Simulation summary

When gallium on the molybdenum site in 3R-MoS$_2$ [#160] is calculated with r2SCAN+rVV10, the distance between Ga and its nearest neighbor S in the -3 charge state is 2.42 Å and the Ga dopant offset from the lattice site at q = -3 is 0.02 Å.

When the reaction MoOF4 → MoF4* + O* at a full inhibitor layer of bis(dimethylamino)dimethylsilane (bound by SiMe2(NMe2)2 → SiC4H12N* + C2H6N*; 1.3 per nm²) on bare W(110) (1.48 nm² cell, gas at 10 Pa) is calculated with transition-state theory on optB88-vdW//r2SCAN+rVV10 (remark: not checked against measurements; from a constrained structure, not a true saddle; the top may be a constrained point on the way into the layer; with estimated vibrations), the common logarithm of the net per-site reaction rate in s⁻¹ at 250 °C, competition from other reactions ignored is 4.2, the common logarithm of the net per-site reaction rate in s⁻¹ at 400 °C, competition from other reactions ignored is 4.2 and the common logarithm of the net per-site reaction rate in s⁻¹ at 550 °C, competition from other reactions ignored is 2.1.

We ran HSE06 on an N dangling bond (backed by two Si) with added H near the interface of SiO2 on Si3N4 (depth in a-Si$_3$N$_4$ = 5.1 Å, relative to interface 1) (remark: one site in one model; a lower structure may be missing; not checked against measurements) and found that its reaction energy for defect passivation using H$_2$ molecules as source or sink of atoms, Fermi level at the middle of the amorphous Si$_3$N$_4$ band gap (exothermic negative) is -1.55 eV.

We ran rev-vdW-DF2 on solid Zn4(dmae)4(Et)4 (molecular crystal, space group P21/c, 4 formula units per primitive cell, an ordered model of a disordered crystal) and found that its mean Zn–O bond distance is 2.001 Å, its mean Zn–C bond distance is 1.983 Å, its mean Zn–N bond distance is 2.247 Å, its shortest intermolecular hydrogen–hydrogen contact distance is 2.20 Å, its shortest intermolecular d(C···H) is 2.88 Å and its shortest intermolecular carbon–carbon contact distance is 3.53 Å.

We ran r2SCAN+rVV10 on rev-vdW-DF2 geometries on an ordered monolayer of the carboxylic acid C13H10O2 (R-COOH → RCOO* + ½ H2, R = biphenyl-4-yl) on clean (100) facet of TiN (remark: not checked against measurements; a small difference, which magnifies errors) and found that its differential reaction energy per molecule from 3.20 to 3.74 molecules/nm² (negative = favorable) is -3.4 eV and its differential reaction energy per molecule from 3.74 to 4.48 molecules/nm² (negative = favorable) is -3.9 eV.

When MoCl$_5$ on the bare Cu$_2$O(111) surface (intact molecule, surface coverage 0.81 nm^-2) is calculated with HSE06-D3//r2SCAN+rVV10 (remark: not checked against measurements; partly dissociated, with a bond stretched by over 18%; the gap nearly closes, so it's sensitive to the cell and method; distant slab atoms move, so it may depend on the cell's size; the surface is metastable, as it has a lower form; at best metastable, as a reacted form is lower in r2SCAN+rVV10), the energy of adsorption, negative when adsorption is favorable is -4.94 eV.

We ran RPBE on rescaled r2SCAN geometries on a free-standing (110) slab, 2.95 nm thick, of RhAl [#221] (14 ML, T = 300 K, I ∥ [1-10]) (remark: not checked against measurements) and found that its G$_{ball}$/W (ΔE$_F$ = -0.2 eV) is 13.2 G₀/nm, its G$_{ball}$/W (ΔE$_F$ = -0.1 eV) is 13.3 G₀/nm, its G$_{ball}$/W (ΔE$_F$ = +0.1 eV) is 15.4 G₀/nm and its G$_{ball}$/W (ΔE$_F$ = +0.2 eV) is 18.5 G₀/nm.

We ran ωB97M(2) with measured sublimation enthalpies and rev-vdW-DF2's formation energy of the solid on the reaction NbH3Cp2(g) + 8 SiH3Cl(g) → NbSi2(s) + 2 cyclo[CH(SiH3)CHCHCHCH](g) + 4 SiCl2(g) + 21/2 H2(g) (remark: the same calculation in ωB97M-V missed its lab check) and found that its change in enthalpy on reaction, ΔH, at 298 K is 4.97 eV.

When the gas-phase reaction Al(C2H5)2Cp → Al(C2H5)Cp + C2H5 is calculated with CCSD(T)//PBE0-D3(BJ) (remark: not checked against measurements), the heat of reaction, ΔH, at 298 K is 300.3 kJ mol⁻¹.

When a pair made of arsenic on the germanium site and a vacant oxygen site in rutile GeO$_2$ [#136] (charge +1, atom: As with 5 O at 1.90 to 2.03 Å, part of the defect) is calculated with r2SCAN, the net Bader charge on As in the ground state is 1.84 e.

We ran r2SCAN+rVV10 on the reaction Si-H* + HfCl4 → Si-HfCl3* + HCl (ligand exchange on a hydrogen-ended surface) on 4H-SiC(0001), with one H on each top Si atom (0.98 nm² cell) (remark: on the hexagonally stacked one of this polytype's two terraces) and found that its d(H–Cl) at the TS (bond formed) is 1.35 Å, its d(Hf–Si) at the TS (bond formed) is 3.11 Å, its TS bond length of the Si–H bond that is cleaved is 2.33 Å, its TS bond length of the Hf–Cl bond that is cleaved is 3.06 Å and its lower bound on the magnitude of the imaginary frequency at the transition state is 78 1/cm.

We ran B2GP-PLYP-D3(BJ)//ωB97X-D3(BJ) on gaseous MoI5 (name: molybdenum pentaiodide) (remark: not checked against measurements; a ground state's spin is unsure) and found that its adiabatic IP (cation undergoes rearrangement) is 7.95 eV.

When a neutral Ge atom interacting with a neutral Kr atom in vacuum (interaction energy as a fraction of the bare internuclear repulsion, lowest state identified) is calculated with scalar-relativistic r2SCAN (remark: not checked against measurements), the ratio of the interatomic potential to the unscreened nuclear Coulomb repulsion at 2 Å is 0.000331, the ratio of the interatomic potential to the unscreened nuclear Coulomb repulsion at 2.2 Å is 0.000152, the ratio of the interatomic potential to the unscreened nuclear Coulomb repulsion at 2.4 Å is 5.82e-05, the ratio of the interatomic potential to the unscreened nuclear Coulomb repulsion at 2.6 Å is 1.22e-05 and the ratio of the interatomic potential to the unscreened nuclear Coulomb repulsion at 2.8 Å is -8.24e-06.

When AlMe2Cl adsorbed on bare β-Mo2N(001) (intact molecule, surface coverage 0.69 nm^-2) is calculated with vdW-DF2 (remark: the surface is metastable, as it has a lower form), the minimum Al-Mo distance between adsorbate Al and surface Mo is 2.83 Å.

We ran r2SCAN on an In atom (bonded to 6 O; 2.72 Å from the defect) at interstitial H (charge +1; as a hydroxyl; nearest metals Ga at 2.4 Å, In at 2.7 Å, Ga at 3.3 Å, Zn at 3.5 Å and Ga at 3.7 Å) in low-density amorphous InGaZnO$_4$ (4.75 g/cm³) (remark: not checked against measurements; a learned potential made the glass; without the cell's charged background, about 0.2 eV higher per unit of positive charge; with the core hole its sign may differ) and found that its initial-state In 1s core-level shift (CLS) from the mean In binding energy in the defect-free film is -0.10 eV and its initial-state indium 1s core-electron binding energy minus that of the same atom without the defect is 0.10 eV.

We ran LAK on r2SCAN geometries on an O atom (bonded to 3 Zn; 3.73 Å from the defect) at an O vacancy holding one H (charge -1; as H on metal; the missing O was bonded to 4 Zn; nearest metals Zn at 1.1 Å, Zn at 1.6 Å, Zn at 2.2 Å, Zn at 3.2 Å and Zn at 3.3 Å) in non-crystalline In–Ga–Zn oxide with [In]:[Ga]:[Zn] = 1:1:4 (remark: such values missed their lab check; a learned potential made the glass; metals trap two of the electrons, and in HSE06 such forms are almost never as stable as charge +1; includes a lasting rearrangement of the glass) and found that its ¹⁷O QCC (C_Q) is 3.94 MHz.